DFT results

When ZnCaAs(010) surface (C2/m, monoclinic) (12.6 Å film) is calculated with DFT-r2SCAN, the E_surf is 0.70 J m-2.

We ran DFT-HSE06 on HfZr2Pt3Al3 (Amm2) (remark: doubtful: it includes the strain energy of another functional's geometry) and found that its energy of mixing ΔE_mix (reference states: HfPtAl and ZrPtAl, both in space group P-62m) is 1.567 meV/atom.

We ran DFT-PBEsol on Ni5Ir4(100) surface (I4/mmm, tetragonal) (7.8 Å film) and found that its E_surf is 3.39 J m-2.

We ran DFT-PBEsol on In substituting for Pd (site 1 of 3) in La2Pd4Ge3Si (P-4m2) (1 in 16) and found that its density of electronic states g(E) within roughly 0.4 eV on either side of the Fermi level is 0.474 states/eV per atom.

When W2Ti(110) surface (I4/mmm, tetragonal) (11.1 Å film) is calculated with DFT-PBEsol, the E_surf is 2.89 J m-2.

When a V_{As}× center in Mo2AsS2 (P-1, triclinic) (30-atom cell, from the pure elements) is calculated with r²SCAN+D3(BJ)-ATM (remark: doubtful: it includes the strain energy of another functional's geometry), the formation energy E_f is 1.95 eV.

We ran SevenNet-0 (machine-learned potential) on ordered ZnSnSi0.5Ge0.5O5 (C2, monoclinic) and found that its volume is 13.2 Å³ per atom.

When In2Pd(100) surface (I4/mcm, tetragonal) (6.5 Å film) is calculated with BLYP, the WF is 3.75 eV.

When a Pb_{Ge} center (site 3 of 3) in Cu3K2Ge5O14 (P-1, triclinic) (1 in 5) is calculated with PBEsol+D3(BJ) (remark: doubtful: it includes the strain energy of another functional's geometry), the substitution energy is 3.53 eV.

We ran HSE12s on an Ag_{Cu}× center in GaCuAg (P-6m2, hexagonal) (36-atom cell) (remark: doubtful) and found that its density of electronic states g(E) within roughly 0.4 eV on either side of the Fermi level is 0.249 states/eV per atom.

We ran MACE-MPA-0 (machine-learned potential) on ordered CdSe0.75S0.25 (Amm2, orthorhombic) and found that its energy of mixing ΔE_mix (reference states: CdSe and CdS, both in space group P42/mnm) is 4.784 meV/atom.

We ran DFT-r2SCAN on an Al_{Sn} center (next to 3 Ge and 1 Sn) in ordered Sn0.375Ge0.375Si0.25 (Pm, monoclinic) (1 in 12) and found that its length of lattice vector a is 7.286 Å, its lattice constant b is 4.176 Å, its c-axis length is 7.278 Å, its mean dopant-site bond length (CN = 4) is 2.532 Å and its change in average atomic volume is -1.326 %.